DFT results

r2SCAN+rVV10 predicts that Ge(BF4)2 in #5 has an elastic constant (C11) of 56.9 GPa, an elastic constant (C12) of 11.4 GPa, an elastic constant (C13) of 27.4 GPa, an elastic constant (C22) of 44.3 GPa, an elastic constant (C23) of 10.7 GPa and an elastic constant (C33) of 45.5 GPa. r2SCAN gives Y2PdAgGa4 in #38 an elastic constant (C11) of 158 GPa, an elastic constant (C12) of 77.0 GPa, an elastic constant (C13) of 47.9 GPa, an elastic constant (C22) of 176 GPa, an elastic constant (C23) of 54.0 GPa and an elastic constant (C33) of 186 GPa. r2SCAN+rVV10 predicts that Sr11InSb9 in #45 has an elastic constant (C11) of 72.5 GPa, an elastic constant (C12) of 19.9 GPa, an elastic constant (C13) of 17.9 GPa, an elastic constant (C22) of 55.4 GPa, an elastic constant (C23) of 22.6 GPa and an elastic constant (C33) of 70.5 GPa. r2SCAN gives SrInN in #129 an elastic constant (C11) of 106 GPa, an elastic constant (C12) of 36.3 GPa, an elastic constant (C13) of 35.6 GPa, an elastic constant (C33) of 162 GPa, an elastic constant (C44) of 43.5 GPa and an elastic constant (C66) of 35.3 GPa. r2SCAN predicts that Ca3PtZn3 in #12 has an elastic constant (C46) of 2.5 GPa. r2SCAN predicts that SrMg11Ni in #12 has an elastic constant (C44) of 36.3 GPa, an elastic constant (C55) of 19.1 GPa, an elastic constant (C66) of 11.0 GPa, an elastic constant (C15) of 5.0 GPa, an elastic constant (C25) of -6.9 GPa and an elastic constant (C35) of -0.6 GPa. r2SCAN gives Ca2MgIr2 in #71 an elastic constant (C44) of 27.1 GPa, an elastic constant (C55) of 41.1 GPa and an elastic constant (C66) of 40.1 GPa. r2SCAN+U predicts that YVW2O8 in P2/c has an elastic constant (C11) of 293 GPa, an elastic constant (C12) of 101 GPa, an elastic constant (C13) of 165 GPa, an elastic constant (C22) of 226 GPa, an elastic constant (C23) of 155 GPa and an elastic constant (C33) of 260 GPa.